Computed values

Cu3 Mg2 W1 (No. 123)
functional: MACE-MPA-0 (machine-learned potential)
minimum optical phonon frequency ω_min at the Γ point (imaginary modes negative): 77.40 1/cm

Al1 Ga1 In2 O6 (No. 187)
functional: PET-OMAD-S (machine-learned potential)
minimum optical phonon frequency ω_min at the Γ point (imaginary modes negative): 86.82 1/cm
isotropic average of the lattice thermal conductivity tensor at 300 K: 20.02 W/m-K
300 K lattice thermal conductivity (LTC) transverse to the c axis: 21.76 W/m-K
c-axis κ_lat at 300 K: 16.53 W/m-K
Tr(κ_L)/3 at 300 K with zero isotopic mass variance: 20.09 W/m-K

La3 Mg1 O1 (No. 221)
functional: SG4
minimum optical phonon frequency ω_min at the Γ point (imaginary modes negative): 78.25 1/cm

Ba2 Br1 In1 O3 (No. 129)
functional: r²SCAN+D3(BJ)
minimum optical phonon frequency ω_min at the Γ point (imaginary modes negative): 39.43 1/cm
ε_∞ (isotropic average): 4.003
orientationally averaged refractive index in the long-wavelength limit: 2.001

indium phosphide (No. 136)
functional: DFT-PBEsol
minimum optical phonon frequency ω_min at the Γ point (imaginary modes negative): 18.88 1/cm
isotropic average of the lattice thermal conductivity tensor at 300 K: 22.43 W/m-K
300 K lattice thermal conductivity (LTC) transverse to the c axis: 20.13 W/m-K
c-axis κ_lat at 300 K: 27.02 W/m-K
Tr(κ_L)/3 at 300 K with zero isotopic mass variance: 22.51 W/m-K
expt.: InP (cubic, F-43m): thermal conductivity = 70 W/(m K); InP (phase not stated): thermal conductivity = 0.68 W/(cm K) (substrate, typical value); InP (zincblende, F-43m): thermal conductivity = 70 W/(m K) (298 K)

Hg1 Ni1 Si2 Y1 (No. 119)
functional: hybrid DFT (HSE06)
minimum optical phonon frequency ω_min at the Γ point (imaginary modes negative): 82.11 1/cm

Cu2 Sn2 Y1 Zr1 (No. 187)
functional: DFT (r2SCAN)
minimum optical phonon frequency ω_min at the Γ point (imaginary modes negative): 95.64 1/cm

Ga3 In1 N4 (No. 25)
functional: hybrid DFT (HSE06)
minimum optical phonon frequency ω_min at the Γ point (imaginary modes negative): 116.8 1/cm

LaTlO3 (P63/mmc), on the lattice of LaInO3
functional: DFT-PBEsol
minimum optical phonon frequency ω_min at the Γ point (imaginary modes negative): -75.11 1/cm
ε_∞ (isotropic average): 5.372
orientationally averaged refractive index in the long-wavelength limit: 2.318
Δn (n_e − n_o): -0.020

Au2 Ga1 Mn1 (No. 225), on the lattice of MnCu2Ga
functional: DFT-PBEsol
minimum optical phonon frequency ω_min at the Γ point (imaginary modes negative): 155.4 1/cm

K2 O5 S2 (No. 11)
functional: DFT-PBEsol
minimum optical phonon frequency ω_min at the Γ point (imaginary modes negative): 46.80 1/cm

In2 Ir1 Rh1 (No. 123)
functional: hybrid DFT (HSE06)
minimum optical phonon frequency ω_min at the Γ point (imaginary modes negative): 77.73 1/cm

V3Fe (Pm-3n), -0.75% biaxial strain in the (001) plane
functional: hybrid DFT (HSE06)
minimum optical phonon frequency ω_min at the Γ point (imaginary modes negative): 179.1 1/cm

Ce1 Fe1 Ge3 (No. 107), at 2.5 GPa
functional: DFT (r2SCAN)
minimum optical phonon frequency ω_min at the Γ point (imaginary modes negative): 105.7 1/cm

Ge1 Ru1 V1 (No. 187), on the lattice of NbRuGe
functional: DFT (r2SCAN)
minimum optical phonon frequency ω_min at the Γ point (imaginary modes negative): 87.28 1/cm

Pb3 Se2 Sn2 Te3 (No. 160), -0.8% uniaxial strain along [1-100]
functional: MACE-MPA-0 (machine-learned potential)
minimum optical phonon frequency ω_min at the Γ point (imaginary modes negative): 26.65 1/cm